Calculated properties

## β-Si3N4, Ge_Si-Ti_Si pair, in the q = 0 charge state
r2SCAN meta-GGA results
remark: such values missed their lab check
initial-state Si 2p core-level binding energy shift relative to the pristine crystal for an atom 3.9 Å from the defect center (higher value of 2 inequivalent site types at that distance): -0.06 eV
initial-state Si 2p core-level shift ΔEB with respect to the perfect crystal for the atom at 4.2 Å from the defect centre: -0.03 eV
initial-state N 1s core-level shift ΔEB with respect to the perfect crystal for the atom at 4.4 Å from the defect centre: 0.30 eV